First-principles data

compound, space group, case, theory, E_strain [meV atom⁻¹], half-trace of the in-plane stress tensor (compression negative) [GPa]
Ti3B2Si, P63/mmc, +1.6% equibiaxial strain in (0001), CHGNet 0.3.0 (machine-learned potential), 2.190, 1.573